DFT results

formula & functional & remark & result \\
\hline
film of Cr3C2(001) on ZrMo2(100) & r2SCAN+rVV10 & - & separation work 5.30 J m⁻²; shortest film–substrate distance 2.40 Å; junction contact potential 1.41 eV \\
film of CuInO2(11-20) on MgBe2N2(10-11) & r2SCAN+rVV10 & - & separation work 1.38 J m⁻²; shortest film–substrate distance 1.66 Å; interface dipole potential step ΔV 0.319 eV \\
film of Cu(100) on Lu2WO6(001) & r2SCAN+rVV10 & this method failed a lab check: work of separation & separation work 1.45 J m⁻² \\
film of Hf2S(10-12) on Ru(10-10), coincidence cell 3 & r2SCAN+rVV10 & - & separation work 4.58 J m⁻²; shortest film–substrate distance 2.42 Å; junction contact potential -0.967 eV \\
film of Ba3SnO(110) on As2Se3(010) & r2SCAN+rVV10 & this method failed a lab check: work of separation & separation work 1.19 J m⁻² \\
Pnma Ca2Sn(100) on P4/nmm BaHCl(001) & r2SCAN+rVV10 & - & separation work 0.422 J m⁻²; shortest film–substrate distance 2.72 Å; interface dipole potential step ΔV 0.198 eV \\
film of Ni3Se2(10-11) on AgLaOS(102) & r2SCAN+rVV10 & this method failed a lab check: work of separation & separation work 1.12 J m⁻² \\
film of Pb(111) on InSe(0001) [P6_3/mmc] & r2SCAN+rVV10 & this method failed a lab check: work of separation & separation work 0.386 J m⁻² \\